DFT results

BiCdAsO5 (#2) by HSE → computed smallest direct gap 4.618 eV
CdAg2GeTe4 (#121), [100] axis strained uniaxially by -1.5% by HSE → computed smallest direct gap 0.500 eV